formula & symmetry & system & theory & strain normal to the (0001) plane [%] \\
\hline
Al₂GaInSb₄ & P3m1 & (0001) in-plane biaxial strain of -2% & DFT (PBEsol) & 0.976 \\
Cd₅SeTe₄ & R3m & (0001) in-plane biaxial strain of -0.8% & DFT (PBEsol) & 0.692 \\
GeO₈Ti₃ & R3m & (0001) in-plane biaxial strain of +3.6% & DFT (PBEsol) & -4.293 \\
C₂MgSc₂ & P6̄m2 & (0001) in-plane biaxial strain of +0.5% & DFT (PBE) & -0.121 \\
ZrSnSe4 & P-3m1 & -2.4% biaxial strain in the (0001) plane & PBE+D3(BJ) & 1.495 \\
TiMoN2 & P-6m2 & -0.5% biaxial strain in the (0001) plane & DFT (r2SCAN) & 0.466 \\
C₃PbSi₃Sn & P3m1 & (0001) in-plane biaxial strain of +0.8% & r2SCAN+rVV10 & -0.096 \\
hcp La & - & (0001) in-plane biaxial strain of +1.6% & DFT (PBEsol) & -1.097 \\
CdGeO₃ & R3̄c & (0001) in-plane biaxial strain of -2% & DFT (PBEsol) & 1.437 \\
HgTe₂Zn & R3m & (0001) in-plane biaxial strain of +2% & DFT (PBE) & -1.311 \\
NbMoS3Se & P3m1 & +2.4% biaxial strain in the (0001) plane & PBE+D3(BJ) & -0.728 \\
Pt₂S₇SeSn₂ & P3m1 & (0001) in-plane biaxial strain of -2.25% & PBE+D3(BJ) & 3.177 \\
ScNbSe4 & P-6m2 & +1.2% biaxial strain in the (0001) plane & PBE+D3(BJ) & -0.886 \\
AlGa₂InSe₆ & R3 & (0001) in-plane biaxial strain of -1.6% & DFT (PBEsol) & 1.238 \\
AsBiO₆Ru₂ & R3 & (0001) in-plane biaxial strain of -0.5% & DFT (PBEsol) & 0.616 \\
GaBBi2 & P3m1 & +1.6% biaxial strain in the (0001) plane & DFT (PBE) & -0.783 \\
δ3-MoN & - & (0001) in-plane biaxial strain of -2% & DFT (PBEsol) & 1.206 \\
MnCo3PbGa3 & R3 & -1% biaxial strain in the (0001) plane & DFT (PBEsol) & 1.213 \\
Al₃NdNiPd & P6₃/mmc & (0001) in-plane biaxial strain of -1.5% & DFT (PBEsol) & 0.948 \\
As₂Ge₂Te₅ & P3̄m1 & (0001) in-plane biaxial strain of +1.5% & rev-vdW-DF2 & -1.677 \\
HfS₂Se₂Sn & P3m1 & (0001) in-plane biaxial strain of -1.5% & PBE+D3(BJ) & 0.740 \\
BeS₂Zn & P3m1 & (0001) in-plane biaxial strain of +3% & DFT (PBE) & -1.300 \\
rhombohedral Bi₂Se₃ & - & (0001) in-plane biaxial strain of +3% & PBE+D3(BJ) & -3.373 \\
HfTi4C2N3 & R3m & +1% biaxial strain in the (0001) plane & DFT (r2SCAN) & -0.521 \\